DFT results

[PET-OMat-S+D3(BJ) (machine-learned potential)] ordered AgGa0.5Al0.5Se2 (space group I-4): lowest zone-center optical phonon frequency (negative if imaginary) = 14.52 cm-1, κl,avg (300 K) = 0.712 W/m·K, κ_lat ⊥ c at 300 K = 0.734 W/m·K, c-axis lattice thermal conductivity at 300 K = 0.668 W/m·K, directionally averaged lattice thermal conductivity at 300 K without isotope scattering = 0.714 W/m·K
[MACE-MPA-0 (machine-learned potential)] CuAu2Ni (space group Pmmm): lowest zone-center optical phonon frequency (negative if imaginary) = 72.61 cm-1
[PET-MAD-S 1.6+D3(BJ) (machine-learned potential)] CdNaRbTe2 (space group I-4m2): lowest zone-center optical phonon frequency (negative if imaginary) = 51.47 cm-1
[DFT (r2SCAN)] NiMn2Cr (space group Fm-3m), +1.2% biaxial strain in the (001) plane: lowest zone-center optical phonon frequency (negative if imaginary) = 148.3 cm-1